First-principles data

compound, space group, functional, remark, result, experiment
ZrRuSi3, I4mm, DFT (PBEsol), -, PBEsol orientation-averaged coefficient of linear thermal expansion α at 300 K in the full quasiharmonic approximation 11.2 ppm/K; magnitude ratio of negative to positive mode contributions to the CTE at 300 K (PBEsol) 0.0 %, -
LiTlAl2Te4, I422, r2SCAN+rVV10, -, lowest optical phonon frequency at Γ -134 cm-1; top of the phonon spectrum at Γ with the LO–TO correction applied 343 cm-1, -
PbYO2Cl, I4mm, HSE06 hybrid DFT, -, calculated band-gap energy 4.18 eV, -
CrSeBr, Pmmn, r2SCAN meta-GGA, the magnetic order is undecided, net magnetization 1.00 μB per atom, -
HfZr2N3, P-3m1, r2SCAN meta-GGA, -, density 9.38 g/cm^3; formation energy ΔEcp relative to the most competing phases 31 meV/atom; density of states at the Fermi energy 0.31 per eV per atom, -
Cu2HgCdIn2, Pmma, "a learned potential, Reuss's bound at 300 K, on a structure that the potential relaxed and DFT didn't", -, Reuss bulk modulus at 300 K from a machine-learning interatomic potential 64.8 GPa, -
AlTiO3I, R-3, "r2SCAN with independent particles and G0W0's gap, where absorption reaches 1 per μm", "by direct transitions alone, 0.11 eV above the indirect gap", photon energy at which the absorption coefficient reaches 1 μm⁻¹ 3.46 eV, -
NdZnSbO, P4/nmm, HSE06 hybrid DFT, 4f levels left out, calculated direct gap Eg^dir 0.76 eV, -
kesterite Na2ZnSnS4, -, G0W0 from r2SCAN, -, "lowest direct r2SCAN+G0W0 bandgap 3.72 eV; ΔEg (direct minus fundamental, G0W0 from r²SCAN) 0.00 eV", band gap = 3.1 eV (tetragonal)
LiCrS2, I41/amd, HSE06 hybrid DFT, -, calculated direct gap Eg^dir 1.64 eV, -
Re2AlB, Cmcm, r2SCAN meta-GGA, -, ΔHf -0.29 eV atom⁻¹, -
Ca3Cu2O4Br2, I4/mmm, r2SCAN meta-GGA, -, "optical transmission window width above the lowest-energy plasmon 0.00 eV; width of the photon-energy interval showing hyperbolic behaviour 1.10 eV; chroma 14; CIE 1976 lightness (L*) 36; CIELAB red–green component 13; b* color value (+ yellow, − blue) 3", -
CaZn3O4, I-42m, "a calculation of effective masses (r2SCAN on HSE06's structure, without spin-orbit coupling)", -, smallest principal effective mass of holes 2.28 m₀; highest hole effective mass in any crystal direction 3.63 m₀; energy separation to the next band at the valence band maximum 0.07 eV; minimum energy separation to the next conduction band for states near the CBM 3.53 eV; minimum energy spacing between the highest and second-highest valence bands near the band edge 0.00 eV, -
CeIrN, P42/mmc, r2SCAN meta-GGA, the magnetic order is undecided, net magnetization 0.30 μB per atom, -
Nb4N5, I4/m, "r2SCAN, from the Fermi surface", -, mean plasma frequency 5.07 eV, -
Mg4NF5, Cmmm, r2SCAN+rVV10, -, density 3.17 g/cm^3; formation energy ΔEcp relative to the most competing phases 60 meV/atom; cohesive energy of the solid 4.75 eV atom⁻¹, -